First-principles data

formula; case; theory; remark; net f spin on the atom (in its PAW sphere) [electrons]
m-ZrO2; C(O)-F(O) complex, charge 0, spin 1/2, on the O site with 4 Zr at a mean 2.21 Å and the O site with 3 Zr at a mean 2.09 Å, about C1 symmetry, nucleus: Zr with 5 O at 2.09 to 2.17 Å, 1 F at 2.22 Å and 1 C at 2.24 Å, 2.24 Å from the atom with the most spin; HSE06; this charge is never the stable one; 0.001